Computed values

Formula & Symmetry & Case & Theory & Remark & Smallest-magnitude principal value of the ¹⁷O hyperfine tensor [MHz] & ¹⁷O HFC principal value A_ii (second largest in magnitude) [MHz] & ¹⁷O principal hyperfine coupling constant (largest in magnitude) [MHz] & Core contribution to the ¹⁷O Fermi contact term [MHz] \\
\hline
monoclinic ZrO2 & P21/c & F on O's site next to Ge on Zr's site, charge 0, spin 1/2, on the O site with 3 Zr at a mean 2.09 Å, about C1 symmetry, nucleus: O with 3 Zr at 2.12 to 2.24 Å and 1 Ge at 2.23 Å, 2.23 Å from the atom with the most spin & HSE06 & this charge is never the stable one & -69.9 & -70.2 & -115 & 11.6 \\
cubic Y2O3 & Ia-3 & Cu on Y's site, charge -1, spin 1/2, on the Y site with 6 O at a mean 2.28 Å, about C1 symmetry, nucleus: O with 1 Cu at 2.07 Å and 3 Y at 2.28 to 2.37 Å, 2.07 Å from the atom with the most spin, mean of 2 alike & HSE06 & - & -21.5 & -21.5 & -55.6 & 8.74 \\
alpha-Al2O3 & R-3c & Ag on Al's site, charge -1, spin 1/2, about C1 symmetry, nucleus: O with 3 Al at 1.81 to 1.95 Å and 1 Ag at 2.02 Å, 2.02 Å from the atom with the most spin & HSE06 & - & -29.0 & -29.1 & -108 & 21.4 \\
baddeleyite-type hafnium(IV) oxide & - & (N_O–Cuᵢ) defect complex, charge +1, spin 1/2, on the O site with 3 Hf at a mean 2.08 Å, about C1 symmetry, nucleus: O with 1 Cu at 1.94 Å and 3 Hf at 2.13 to 2.19 Å, 1.94 Å from the atom with the most spin & HSE06 & - & -12.9 & -13.0 & -47.5 & 8.95 \\
beta-gallium sesquioxide & - & Rh_Ga defect, charge +2, spin 1, on the Ga site with 6 O at a mean 2.00 Å, about Cs symmetry, nucleus: O with 1 Rh at 1.91 Å and 2 Ga at 1.91 to 2.05 Å, 1.91 Å from the atom with the most spin, mean of 2 alike & HSE06 & - & 6.85 & 7.67 & -55.9 & 17.4 \\
HfZrO4 & Pc & W on Hf's site next to interstitial H, polar orthorhombic phase, Hf and Zr in alternate (001) planes, charge -1, spin 1, about C1 symmetry, nucleus: O with 2 Zr at 2.01 to 2.14 Å, 1 W at 2.05 Å and 1 H at 2.30 Å, 2.05 Å from the atom with the most spin & HSE06 & - & 1.78 & -8.04 & -9.25 & 3.32 \\
alpha-quartz silicon(IV) oxide & P3₂21 & (Hf_Si–Zr_Si) defect complex, charge -1, spin 1/2, about C1 symmetry, nucleus: O with 1 Si at 1.59 Å and 1 Zr at 1.97 Å, 1.97 Å from the atom with the most spin & HSE06 & a lower, rearranged state exists & -7.30 & -7.75 & -13.6 & 0.95 \\